First-principles data

WO3 (space group P-421m, tetragonal), Sb_W center, growth conditions most conducive to defect formation by r2SCAN with HSE06 band edges (remark: The perfect crystal gains by a distortion that a defect or a carrier set off in another calculation, so it is probably unstable at 0 K, and these numbers are for the undistorted form) → formation energy (EF = Eg/2) 1.56 eV